Q: What does LAK on r2SCAN geometries give for an O atom (bonded to 2 In and 2 Zn at 1.88 to 2.28 Å) in underdense amorphous InGaZnO<sub>4</sub> of density 4.75 g/cm³ (quenched structure 6, no defects) (remark: such values missed their lab check; a learned potential made the glass)?
A: The quadrupole coupling C_Q of ¹⁷O is 2.10 MHz.